Simulation summary

- tetragonal VCu$_3$ in I4/mmm, on the lattice of VNi3: DFT-HSE06 (remark: without LO-TO splitting) highest Γ-point phonon frequency 348 cm-1
- 2H-silver, -2% biaxial strain in the (11-20) plane: DFT-r2SCAN (remark: without LO-TO splitting) highest Γ-point phonon frequency 174 cm-1
- Fe2GaV in Fm-3m: DFT (LDA) (remark: without LO-TO splitting) highest Γ-point phonon frequency 312 cm-1
- Sn3S in R-3c: PET-OMat-S (machine-learned potential) (remark: without LO-TO splitting) highest Γ-point phonon frequency 160 cm-1
- InPO4 in I41/amd: DFT-r2SCAN (remark: without LO-TO splitting) highest Γ-point phonon frequency 1048 cm-1
- orthorhombic vanadium carbide in Cmcm, on the lattice of VB: DFT-r2SCAN (remark: without LO-TO splitting) highest Γ-point phonon frequency 489 cm-1
- tetragonal Sr$_3$Sc$_2$O$_5$S in P4/mmm: DFT-PBEsol (remark: without LO-TO splitting) highest Γ-point phonon frequency 733 cm-1
- hexagonal YHBr$_2$ in P6$_3$/mmc, -1.2% biaxial strain in the (0001) plane: HSE06+D3 (remark: without LO-TO splitting) highest Γ-point phonon frequency 1186 cm-1
- hexagonal Ti$_4$GeSiC$_2$ in P$\bar{6}$m2: PET-OMat-S (machine-learned potential) (remark: without LO-TO splitting) highest Γ-point phonon frequency 628 cm-1
- MoPt2-type WPt$_2$, -0.75% uniaxial strain along [100]: EAM (force field) (remark: without LO-TO splitting) highest Γ-point phonon frequency 135 cm-1
- rhombohedral Y$_2$SnS in R$\bar{3}$m, on the lattice of Y2GeS: DFT-PBEsol (remark: without LO-TO splitting) highest Γ-point phonon frequency 296 cm-1
- orthorhombic TaPt$_2$ in Cmcm, +4.5% shear strain between [001] and [100]: DFT-HSE06 (remark: without LO-TO splitting) highest Γ-point phonon frequency 185 cm-1